DFT results

| Crystal | Case | Functional | Remark | Quadrupole coupling constant C_Q of ¹¹⁵In [MHz] |
|---|---|---|---|---|
| amorphous InGaZnO4 | In atom (bonded to 6 O; to 5 O without the defect; 3.02 Å from the defect) at interstitial H (charge -1; as a hydroxyl; nearest metals In at 2.6 Å, Zn at 2.6 Å, Ga at 2.7 Å, Ga at 2.8 Å and In at 3.0 Å) | LAK on r2SCAN geometries | such values missed their lab check, which had only other elements; a learned potential made the glass; metals trap two of the electrons, and in HSE06 such forms are almost never as stable as charge +1; includes a lasting rearrangement of the glass | -318 |